Simulation summary

mBEEF run on brownmillerite-type Ca₂Al₂O₅, Sc_{Ca} defect, 1 in every 8 substituted finished: total spin moment per cell = 1 Bohr magnetons, largest single-site spin moment (m_max) = 0.548 Bohr magnetons
r2SCAN run on Sc₇NiBr₁₂ (space group No. 148), v_{Br} (q = 0) defect (site 1 of 2), cell size N_atoms = 40 finished: total spin moment per cell = 3 Bohr magnetons, largest single-site spin moment (m_max) = 0.686 Bohr magnetons
HSE06 run on MnPdNi₄ (space group No. 216), Nᵢ (q = 0) defect, cell size N_atoms = 24 (remark: doubtful) finished: total spin moment per cell = 25.05 Bohr magnetons
PBEsol run on Ba₂P₇I (space group No. 11), Se_{P} defect (site 5 of 5), 1 in every 28 substituted finished: total spin moment per cell = 1 Bohr magnetons, largest single-site spin moment (m_max) = 0.147 Bohr magnetons